First-principles data

DFT-r2SCAN predicts that Ba$_{3}$RhNb$_{4}$O$_{15}$ (P4/mbm, #127) has a heat of formation of -2.8 eV per atom. r²SCAN+rVV10 predicts that Sb$_{2}$N$_{2}$S$_{3}$F$_{12}$ (C2, #5) has a volume per atom of 15 Å³/atom. DFT-r2SCAN predicts that MnOs$_{2}$B$_{2}$ (P$\bar{3}$m1, #164) has a K$_{0}$ of 244 GPa. DFT-r2SCAN predicts that Sc$_{2}$Mo$_{3}$ (I4/mmm, #139) has a calculated electronic band gap of 0.0 eV. DFT-r2SCAN gives Mn$_{6}$IrGa (Fm$\bar{3}$m, #225) a K$_{0}$ of 68 GPa. DFT-r2SCAN gives Ir2Au3 (R-3m) a heat of formation of 0.2 eV per atom. DFT-PBEsol predicts that NiCoSe$_{4}$ (P2$_{1}$/c, #14) has a shear modulus of elasticity of 63 GPa and an elastic modulus (E) of 160 GPa. DFT-r2SCAN predicts that Y$_{2}$CoRu$_{2}$ (Cmce, #64) has a volume per atom of 20 Å³/atom. r²SCAN+rVV10 predicts that LiInI$_{4}$ (P2$_{1}$/c, #14) has a shear modulus of elasticity of 7 GPa and an elastic modulus (E) of 18 GPa. DFT-r2SCAN gives a (10$\bar{1}$0)-oriented surface of MnCo$_{3}$ (P6$_{3}$/mmc, #194) a surface formation energy of 1.9 J m⁻². DFT-r2SCAN gives LaPtNbO6 (F-43m) a volume per atom of 13 Å³/atom. DFT-r2SCAN predicts that GdAlO$_{2}$ (P2$_{1}$/c, #14) has a crystal density of 7.06 g/cm^3, a formation energy with respect to competing phases of 87 meV atom⁻¹, an E$_{coh}$ per atom of 6.33 eV per atom and a DOS(E$_{F}$) of 0.06 per eV per atom. r²SCAN+rVV10 predicts that Mo$_{4}$Te$_{3}$ (Pmm2, #25) has a heat of formation of -0.1 eV per atom. DFT-r2SCAN gives SrIn$_{2}$WTe$_{6}$ (P1, #1) a heat of formation of -0.6 eV per atom. r²SCANh gives BeScON (Pca2$_{1}$, #29) a calculated electronic band gap of 1.8 eV. DFT-r2SCAN predicts that a (13$\bar{4}$1)-oriented surface of BeB$_{2}$O$_{4}$ (R$\bar{3}$, #148) has a surface formation energy of 1.5 J m⁻².